{"formula": "carbon substituting for oxygen near the interface of amorphous HfO2 on amorphous In3GaZn2O8", "case": "2.5 angstroms inside the In3GaZn2O8 (amorphous) from interface 1", "xc": "hybrid DFT (HSE06)", "remark": "one site in one model; one charge is only metastable; the glass itself may hold the carrier; includes a wider rearrangement of the stack; its depth differs with its charge; this method missed its lab check", "transition level above valence band of amorphous In3GaZn2O8 (+6/+4) [eV]": 2.56, "transition level above valence band of amorphous In3GaZn2O8 (+4/+2) [eV]": 2.61, "transition level above valence band of amorphous In3GaZn2O8 (+2/-2) [eV]": 2.94}